Computed values

We ran SCAN on Cd2Mg3S2Te3 [Cm] and found that its electron effective mass is 0.19 m_e. We ran DFT (PBEsol) on B2Al5P7 [R3m] and found that its electron effective mass is 0.38 m_e. We ran DFT (r2SCAN) on Ca4Mg2As2BiSb [Cm] (+1% uniaxial strain along [001]) and found that its electron effective mass is 0.34 m_e. When C2MgN4Sn [R-3m] is calculated with hybrid DFT (HSE06), the electron effective mass is 0.60 m_e. We ran hybrid DFT (HSE06) on Al2BaFe2O7 [P63/m] (under 4.5 GPa pressure) and found that its electron effective mass is 3.02 m_e. When MgHg2Zn2Te5 [C2221] is calculated with DFT (PBEsol) (remark: doubtful: it relaxed to a cell whose proportions differ from the given one's by over 8%), the electron effective mass is 0.04 m_e. When BiTlF6 [R-3] is calculated with revTPSS (remark: doubtful), the electron effective mass is 0.68 m_e. We ran r²SCAN+rVV10 on C22H12Se4 [P-1] and found that its electron effective mass is 1.90 m_e. When CH4N2Se [Pmc21] (strained +3.6% in shear between [100] and [001]) is calculated with DFT (LDA), the electron effective mass is 1.63 m_e. We ran r²SCAN+rVV10 on BaSr3O4 [Pm-3m] and found that its electron effective mass is 0.51 m_e. We ran GLLB-SC on Br4HgPbTl2 [C2/m] ((100)-plane biaxial strain: -1.5%) and found that its electron effective mass is 0.37 m_e. We ran HISS on C4H5BrClN3 [P-1] ((001)-plane biaxial strain: +4.5%) and found that its electron effective mass is 2.99 m_e. We ran DFT (PBEsol) on HfO8Si2Zr [Cm] and found that its electron effective mass is 1.98 m_e. When C4H4N6S5 [P21/c] is calculated with HSE06+D3, the electron effective mass is 2.54 m_e. When CaMo2O8Sr [I-4] is calculated with DFT (PBEsol), the electron effective mass is 2.65 m_e. When Zn3Se2Te [I-4m2] (+1% uniaxial strain along [100]) is calculated with DFT (PBEsol), the electron effective mass is 0.08 m_e. When NaNbS2 [P-6m2] is calculated with DFT (PBEsol), the electron effective mass is 0.52 m_e. We ran MS2 on thallium hexafluoroantimonate (TlSbF6) [R-3] and found that its electron effective mass is 0.89 m_e. When Fr2H4Ni [I4/mmm] (under 1.5 GPa pressure) is calculated with DFT (r2SCAN), the electron effective mass is 0.47 m_e. We ran DFT (PBEsol) on Hg2Zn5S5Se2 [R3m] and found that its electron effective mass is 0.09 m_e. When GeSi5 [P2/c] ((001)-plane biaxial strain: +2%) is calculated with DFT (r2SCAN), the electron effective mass is 0.28 m_e. When Ag3PSe4 [Pmn21] (+1.6% biaxial strain parallel to (100), zero out-of-plane strain) is calculated with DFT (PBEsol) (remark: doubtful: the gap is so narrow that the bands may be inverted), the electron effective mass is 0.12 m_e. When Fr2ZrH6 [P-3m1] is calculated with DFT (PBEsol) (remark: doubtful), the electron effective mass is 0.78 m_e. We ran DFT (LDA) on nitrogen (N) [P-1] (uniaxially strained by -0.75% along [010]) and found that its electron effective mass is 1.34 m_e. When MoO8V2 [Cmm2] (+2% biaxial strain parallel to (010), zero out-of-plane strain) is calculated with DFT (r2SCAN), the electron effective mass is 1.05 m_e. We ran DFT (PBEsol) on hafnium oxide (HfO2) [Pbcn] (uniaxial ε_[001] = +1.5%, ε_⊥ = 0) and found that its electron effective mass is 0.97 m_e. When Sb4N6Se [Pnnm] is calculated with LAK, the electron effective mass is 0.30 m_e. As measured, unstrained SiC (alpha, wurtzite, P63mc) has an electron mass of 0.6 m_e (300 K). When 33R-silicon carbide [R3m] (+2.4% biaxial strain parallel to (10-10), zero out-of-plane strain) is calculated with DFT (PBEsol), the electron effective mass is 0.49 m_e. We ran hybrid DFT (HSE06) on r-boron nitride (under 4.5 GPa pressure) and found that its electron effective mass is 0.44 m_e. We ran SCAN on Be3HgSe4 [P-43m] and found that its electron effective mass is 0.16 m_e. When Bi2Cl8S2Zn3 [C2/m] is calculated with r²SCAN+D3(BJ), the electron effective mass is 0.76 m_e. When magnesium cyanamide (MgCN2) [R-3m] ((11-20)-plane biaxial strain: -1.5%) is calculated with DFT (PBEsol) (remark: doubtful), the electron effective mass is 0.96 m_e.